DFT results

[PBEsol ΔSCF on r2SCAN+rVV10 geometries] bare monoclinic-phase HfO₂ (1̄11) substrate, C atom (bonded to O and 2 C) of intact adsorbed acetylacetone (enol), surface concentration Γ = 0.76 nm⁻² (remark: not checked against measurements; at best metastable, as a reacted form is lower): C 1s XPS chemical shift with respect to the C atom of gaseous acetylacetone that is bonded to O and 2 C and lies 1.31, 1.38 and 1.49 Å from its non-hydrogen neighbours = -1.05 eV
[ωB97M-V//r2SCAN+rVV10] amorphous InGaZnO4 with 6.9 OH per nm², reaction O-H* + O-MoO2Cl* → (O)2MoO2* + HCl (later ligand exchange; following O-H* + MoO2Cl2 → O-MoO2Cl* + HCl; the grafted Mo is bonded to one O and one OH of the surface), 1.16 nm² cell (remark: not checked against measurements; one patch of a glass that a learned potential made): reaction energy including product desorption = 0.99 eV, reaction energy, final state = products on the surface before desorption = 0.57 eV, energy cost of desorbing the gaseous product from the surface = 0.41 eV
[DFT-LDA] polar orthorhombic (Pca21) ZrO2 with La on 6.25% of the cation sites and compensating vacancies on 1.56% of the O sites, (001) film at -3% biaxial strain, one quasi-random Zr30La2O63 cell, single domain, axis 1 the long one and 3 along the polarization as counted from fluorite (remark: not checked against measurements; functionals disagree widely): effective d33 of a film clamped by its substrate, along the film normal = -2.52 pm/V
[rev-vdW-DF2//r2SCAN+rVV10] amorphous Si3N4 with 4.3 NH2 and 4.3 NH per nm², reaction [C6H5S]* + MoCl5 → Cl* + [C6H5S]MoCl4 at a full inhibitor layer of benzenethiol (bound by PhSH + NH2* → C6H5S* + NH3; 3.4 per nm²), 1.16 nm² cell (remark: not checked against measurements; from a constrained structure, not a true saddle; its edge-sharing tetrahedra may be unusually reactive; one patch of a glass that a learned potential made; the slab has a lower form): transition-state energy relative to the separated reactants = 0.78 eV, ΔE‡ (from the adsorbed state) = 1.32 eV
[harmonic transition-state theory on RPBE//rev-vdW-DF2] the reaction NbBr5* + SiCl3* → NbBr4* + SiBrCl3* on Si-terminated NbSi2(10-12) (remark: further bonds break past the saddle): common logarithm of the rate constant of the forward reaction in s⁻¹ per site, at 200 °C and unit coverages = -1.1, common logarithm of the rate constant of the forward reaction in s⁻¹ per site, at 300 °C and unit coverages = 1.3, common logarithm of the rate constant of the forward reaction in s⁻¹ per site, at 400 °C and unit coverages = 3.0, log10 of the site-normalized backward rate constant in s⁻¹ at unit coverages, 300 °C = -1.4
[transition-state theory on optB88-vdW//r2SCAN+rVV10] Si(100)-(2×1), with one OH and one H on each dimer, and every OH on the same side of the row, HfCl4 adsorbed, 1.18 nm² cell (remark: not checked against measurements): Arrhenius activation energy of molecular desorption at 250 °C = 1.11 eV, log10 of the rate constant for non-dissociative desorption in s⁻¹ at 150 °C = 4.3, log10 of the rate constant for non-dissociative desorption in s⁻¹ at 250 °C = 6.9, log10 of the rate constant for non-dissociative desorption in s⁻¹ at 350 °C = 8.6, log10 of the rate constant for non-dissociative desorption in s⁻¹ at 450 °C = 9.8
[RPBE//rev-vdW-DF2] the reaction Ru(C2H5)Cp(CO)2* → Ru(C2H4)Cp(CO)2* + H* on Ru(10-11): transition-state energy relative to the adsorbed reactant = 0.81 eV, apparent activation barrier, referenced to the gas-phase reactant = 0.12 eV
[r2SCAN+rVV10] single bromine atom adsorbed on the clean α-Al₂O₃(0001) surface, at an adsorbate coverage of 0.73 per square nanometre: surface deformation energy = 1.05 eV, interaction energy between the deformed adsorbate and the deformed surface = -2.46 eV, dispersion component of the adsorption energy from the nonlocal correlation functional = -0.12 eV, zero-point vibrational energy difference upon adsorption = 0.02 eV, highest harmonic vibrational frequency of the adsorbate = 151 cm⁻¹
[r2SCAN+rVV10] free-standing (111) slab of polar orthorhombic (Pca21) ZrO₂ with 2 cation layers, without surface passivation, polar axis along [001] (remark: not checked against measurements): cation interlayer distance d_1,2, counted from the positive polar face = 2.936 Å
[RPBE//rev-vdW-DF2] CNH₂_ad → NH₂_ad + C_ad step on the Al-terminated γ-TiAl(110) slab (remark: not checked against measurements): surface reaction energy ΔE, each adsorbate in its own cell = -0.66 eV
[r2SCAN+rVV10] a-SiO₂ with OH coverage of 4.1 nm⁻², C atom (in C4H12NSi; bonded to 3 H and C; one of 3 alike) of the adsorbed product of the step O-H* + SiH2(NHtBu)2 → O-SiH2(NHtBu)* + tBuNH2, surface concentration Γ = 0.69 nm⁻² (remark: one small patch, and a learned potential made the glass; the surface is metastable, as it has a lower form; the product may have lower forms): bond length d(C-H) = 1.09 Å, interatomic distance between bonded C atoms = 1.52 Å, z − z(top heavy atom of the adsorbate-free surface) = -0.3 Å
[r2SCAN+rVV10 on rev-vdW-DF2 geometries] bare Ir(111), ordered monolayer of the thiol C12H26S (R-SH → RS* + ½ H2, R = dodecyl) (remark: not checked against measurements; a thicker slab probably binds a little more strongly; a small difference, which magnifies errors): reaction energy per additional molecule as coverage goes from 3.93 to 4.49 nm⁻² (negative if favourable) = -2.6 eV, reaction energy per additional molecule as coverage goes from 4.49 to 5.24 nm⁻² (negative if favourable) = -1.2 eV
[DFT (PBEsol)] O-for-N substitution in the TiN(001)/a-ZrO₂/TiN(001) stack (excess O: 5.2 nm⁻²), at a depth of 4.3 Å into the electrode from interface 1, bonded to 6 Ti, 8.6×10¹³ cm⁻² (remark: one site in one model): Bader effective charge of the O atom (negative = electrons gained) = -1.41 e
[DFT (PBEsol)] monolayer Ga₂Se₃ in the α-In₂Se₃ structure, at -1% biaxial strain, in a form that is polar, but stacked as AbBaC, on the polar form's lattice (remark: not checked against measurements; the gap closes away from the polar form, so it's sensitive to the k-mesh): relative energy (polar phase set to zero) = 13.83 meV per 5-atom cell
[B2GP-PLYP-D3(BJ)//ωB97X-D3(BJ)] the gas-phase dissociative ionization e⁻ + AlMe2(NEt2) → AlMe(NEt2) + CH3⁺ + 2 e⁻ (remark: not checked against measurements): thermochemical onset at 0 K = 13.27 eV
[r2SCAN meta-GGA] c-In₂O₃, H in an interstitial position adjacent to an O self-interstitial (Hᵢ–Oᵢ), charge +1, C1 symmetry, local vibrational mode: the 2nd highest of 4, a bend or wag of H across its bond to O: harmonic frequency shift on replacing the defect's hydrogen with deuterium = -392.1 cm⁻¹, ratio of harmonic wavenumbers before and after replacing the H atom in the defect with deuterium = 1.404
[r2SCAN meta-GGA] Al substituting for Ti at the coincidence interface of C54 TiSi2(001) with Si-terminated 3C-SiC(111), substituting on the most open Ti site, one solute atom per 0.59 nm², matched at 3:7 surface cells, rotated by 10.7°, SiC strained by 1.6% and 1%, with a the shortest axis and c the longest (remark: not checked against measurements; an idealized interface, with no sites tried inside the SiC): solute segregation energy, referenced to a substitutional site in bulk TiSi₂ (negative values favour segregation) = -0.10 eV
[r2SCAN meta-GGA] Ge (Fd-3m) with Te on 1.85% of the Ge sites (8.1×10²⁰ cm⁻³), periodic array of neutral dopants, at the undoped r2SCAN lattice, no spin-orbit coupling, conduction band edge taken at L (remark: not checked against measurements): E(lowest split CBM level, doped) − E_CBM(undoped) = -0.172 eV, CB-edge spectral weight in the lowest split level = 87 %, shift of the second-lowest split CBM level upon doping = 0.383 eV, spectral weight of the second-lowest sublevel of the split CBM = 12 %
[ωB97M-V//ωB97X-D3(BJ)] gas-phase dissociative ionization e⁻ + Ru(allyl)I(CO)2 → RuI(CO)2 + allyl⁺ + 2 e⁻ (remark: not checked against measurements): thermochemical onset at 0 K = 10.47 eV
[r2SCAN meta-GGA] amorphous InGaZnO_x (In/Ga/Zn molar ratio 1/3/2), Ga atom (bonded to 4 O; 3.88 Å from the defect) at an O vacancy holding one H (charge -1; as H on metal; the missing O was bonded to 2 In and 1 Ga; nearest metals Ga at 1.8 Å, In at 1.8 Å, In at 2.0 Å, Ga at 3.2 Å and Ga at 3.2 Å) (remark: such values missed their lab check; a learned potential made the glass; it may ionize in a larger cell; metals trap two of the electrons, and in HSE06 such forms are almost never as stable as charge +1; the sign means little, as η is near 1): ⁷¹Ga NMR quadrupolar coupling parameter C_Q = 18.5 MHz, electric field gradient asymmetry parameter = 0.94
[r2SCAN+rVV10] wurtzite GaN with Zn on 4.17% of the cation sites and O on 4.17% of the anion sites, cell and ions relaxed to zero stress, single Ga₄₆Zn₂N₄₆O₂ SQS cell (remark: not checked against measurements): ε_11^S (static, ⊥ c) = 9.61, clamped static relative permittivity along the c axis = 10.61
[LAK on r2SCAN geometries] a-InZnO (In:Zn = 5:1), In atom (bonded to 5 O; 3.66 Å from the defect) at an O vacancy holding one H (charge -1; as H on metal; the missing O was bonded to 3 In; nearest metals In at 1.9 Å, In at 2.0 Å, In at 2.4 Å, In at 2.7 Å and Zn at 4.0 Å) (remark: such values missed their lab check, which had only other elements; a learned potential made the glass; the structure isn't a minimum in HSE06; it may ionize in a larger cell; metals trap two of the electrons, and in HSE06 such forms are almost never as stable as charge +1): nuclear quadrupole interaction constant C_Q(¹¹⁵In) = -217 MHz
[r2SCAN meta-GGA] Al (Fm-3m), Si-H pair (Si on Al's site and interstitial H), 108-site supercell, 3.29 Å apart, sharing 3 host neighbours, H beside 6 Al: change in relaxation volume upon pair formation = -1.6 Å3, maximum host-atom displacement = 0.04 Å, q_Bader(Si) = -1.65 e, minimum Si-Al distance = 2.78 Å, distance of the silicon atom from its nominal lattice position = 0.04 Å, q_Bader(H) = -1.42 e
[ωB97M-V//ωB97X-D3(BJ)] gas-phase dissociation n-C5H12⁺ → CH3CH2CHCH2CH3 + H⁺, parent molecule: pentane (remark: not checked against measurements): ΔE_diss(0 K) = 7.60 eV
[rev-vdW-DF2] Zn on Sn's site in free-standing monolayer 1T-SnS2 (remark: such values missed their lab check): transition level (0/2-) above E_v = 1.49 eV, transition level (0/2-) below E_c = 0.00 eV, absolute (0/-2) transition level (vacuum level = 0) = -5.46 eV
[LAK on r2SCAN geometries] InGaZnO4 (R3m) with Sb on 6.25% of the Ga sites (7.7×10²⁰ cm⁻³), crystal with Ga and Zn in separate layers, periodic array of neutral dopants, at the undoped r2SCAN lattice, no spin-orbit coupling (remark: not checked against measurements; the conduction band edge is ill-defined): E(lowest split CBM level, doped) − E_CBM(undoped) = -0.592 eV, CB-edge spectral weight in the lowest split level = 61 %, shift of the second-lowest split CBM level upon doping = 0.657 eV, spectral weight of the second-lowest sublevel of the split CBM = 38 %
[B2GP-PLYP-D3(BJ)//ωB97X-D3(BJ)] the gas-phase ion-pair formation e⁻ + Me2NNH2 → NMe2⁺ + NH2⁻ + e⁻, parent molecule: 1,1-dimethylhydrazine (remark: not checked against measurements; a ground state's spin is unsure; the ion is taken intact, though it has a lower isomer): thermochemical onset at 0 K = 10.65 eV
[B2GP-PLYP-D3(BJ)//ωB97X-D3(BJ)] gas-phase ion-pair formation e⁻ + Ta(NtBu)(NEtMe)2 → Ta(NtBu)(NEtMe)⁻ + NEtMe⁺ (rearranged) + e⁻ (remark: not checked against measurements): thermochemical onset at 0 K = 8.62 eV
[r2SCAN meta-GGA] A-La₂O₃, O self-interstitial (Oᵢ), charge state 0, at the O site with 6 La neighbors at 2.73 Å: Bader effective charge of an individual O atom at a distance of 0.0 Å from the defect center = -0.76 e, Bader effective charge of an individual O atom at a distance of 1.5 Å from the defect center = -0.76 e, Bader effective charge of an individual La atom at a distance of 2.4 Å from the defect center = 2.10 e, Bader effective charge of an individual La atom at a distance of 2.5 Å from the defect center = 2.09 e, Bader effective charge of an individual La atom at a distance of 2.6 Å from the defect center = 2.10 e, Bader effective charge of an individual O atom at a distance of 2.6 Å from the defect center = -1.34 e
[PBE0-D3(BJ)] the gas-phase reaction Mn(EtCp)2 + H2O → Mn(EtCp)(OH) + EtCpH (remark: not checked against measurements; the functionals disagree widely; a ground state's spin is unsure): enthalpy change of the reaction at 298 K = 11.6 kJ/mol, ΔS_rxn at 298 K and 1 bar = 102 J/(mol K)
[a collision-limit estimate on PBE0-D3(BJ)] gas-phase reaction Ba(EtCp)2 → Ba(EtCp) + EtCp (remark: not checked against measurements): upper bound on log10(k∞/s⁻¹) at 200 °C = -19.0, upper bound on log10(k∞/s⁻¹) at 300 °C = -12.1, upper bound on log10(k∞/s⁻¹) at 400 °C = -7.2
[r2SCAN meta-GGA] a regular Si-O bond near the interface of SiO2 on the polar faces of Al0.25Ga0.75N, 1.6 Å into the amorphous SiO2 from interface 1, the metal face, (0001), of Al0.25Ga0.75N against SiO2, total charge 0, reaction: Si-O + H2 → Si-H + H-O (remark: one path at one site in one model; may include a change elsewhere in the stack; not checked against measurements): initial-state energy relative to the isolated neutral site and gas-phase H₂ = 0.02 eV, saddle-point energy relative to the neutral site and H₂ at infinite separation = 1.25 eV, final-state energy relative to the isolated neutral site and gas-phase H₂ = -0.28 eV